[r2SCAN] Ta₄N₅ (tantalum nitride) [I4/m]: elastic shear modulus = 183 GPa, elastic modulus (E) = 460 GPa
[r2SCAN] PbZr₂GeO₈ [I-42m]: elastic shear modulus = 56 GPa, elastic modulus (E) = 153 GPa
[HSE06 with spin-orbit coupling] Ca₂BiI (calcium bismuth iodide) [R-3m]: ΔEg (smallest vertical gap minus band gap, HSE06 with SOC) = 0.11 eV, SOC-induced band gap narrowing (HSE06) = 0.54 eV
[r2SCAN] KLaO (potassium lanthanum oxide) [P4/nmm]: crystallographic density Dx = 2.62 g/cm^3, energy relative to the most stable decomposition products = 45 meV per atom, energy of cohesion = 4.54 eV atom⁻¹, D(EF) = 0.34 per eV per atom